Simulation summary

BiS2 in Cmc2_1; vdW-DF-cx; magnetic moment: 0.00 Bohr magnetons per atom
In18WN20(2 1 0) surface in P2_1/m; r²SCAN; surface energy: 1.40 J m⁻²
LaHfNbO6 in Pna21; HSE06; magnetic moment: 0.00 Bohr magnetons per atom
Li3Ga3N4 in I-42m, (111) surface; r²SCAN; surface energy: 0.92 J m⁻²
Mn3Po(SeO3)8 in P-1; HSE06 (remark: the magnetic order is undecided); magnetic moment: 0.08 Bohr magnetons per atom
LiNi5Sn3(11-21) surface in P6_3/mcm, spin polarisation off; r²SCAN; surface energy: 1.18 J m⁻²
CsThIr4Si4 in P4/mmm; r²SCAN; magnetic moment: 0.00 Bohr magnetons per atom
SrIn2As2 in P63/mmc; r²SCAN; shear modulus of elasticity: 33 GPa; modulus of elasticity in tension: 81 GPa
CsCe12O24 in R-3; r²SCAN; formation energy per atom: -3.53 eV per atom
GdLuGaAlO6 in P2_1; HSE06 (remark: the magnetic order is undecided); largest atom-resolved magnetic moment: 6.86 μB; saturation magnetisation μ_0M_s: 0.00 T; ferromagnetic stabilization energy relative to the lowest competing magnetic order: -1 meV per magnetic atom
Ra3GaN3 in P6_3/m; r²SCAN; magnetic moment: 0.00 Bohr magnetons per atom
CsZr12Si12Te8Se4I in Cmmm; r2SCAN+rVV10; mass density: 5.89 g/cc; E_coh: 5.33 eV per atom; Fermi-level density of states: 0.159 per eV per atom
TaWTcC2N in Amm2; r²SCAN; shear modulus of elasticity: 263 GPa; modulus of elasticity in tension: 643 GPa
CuScS2 in P-3m1; DD-r2SCANH with spin-orbit coupling; excess of the smallest direct bandgap over the fundamental bandgap at the DD-r2SCANH level: 0.32 eV
epsilon-Cu3Sb in Pmmn; r²SCAN; volume per atom: 14.6 Å³/atom
B2 PtAl in Pm-3m; r²SCAN; volume per atom: 14.4 Å³/atom
Re5Fe2Al3Sb2 in I4mm; r²SCAN; formation energy per atom: -0.05 eV per atom
Ba3PbZrS6 in R-3c; r²SCAN; mass density: 4.86 g/cc; energy above the convex hull of competing phases: -24 meV atom⁻¹; E_coh: 4.95 eV per atom
Ag8In8SbTe7S7I in P1; r2SCAN, harmonic; lowest zone-centre optical mode frequency calculated with r2SCAN (negative if imaginary): 16 cm^-1; highest optical phonon frequency at the Gamma point calculated with r2SCAN without LO/TO splitting: 298 cm^-1; r2SCAN frequency of the softest cell-doubling mode (imaginary shown as negative): 18 cm^-1; most negative vibrational frequency with the r2SCAN meta-GGA (0 if all frequencies are real): 0 cm^-1; maximum phonon wavenumber at the r2SCAN level: 307 cm^-1; mean vibrational frequency from the r²SCAN functional: 125 cm^-1
LiSr3AlSb2Se2 in P2_1/c; r2SCAN+rVV10; volume per atom: 29.0 Å³/atom
ZnGa2GeP4 in I-4; r2SCAN+rVV10; magnetic moment: 0.00 Bohr magnetons per atom
Ta3O7I(0 1 0) surface in Cmcm; r²SCAN; E_vac − E_VBM: 5.81 eV
ThZrO4 in Fd-3m; r²SCAN; magnetic moment: 0.00 Bohr magnetons per atom
BaGa4Se7(1 1 -1) surface in Pc; r2SCAN+rVV10; surface energy: 0.52 J m⁻²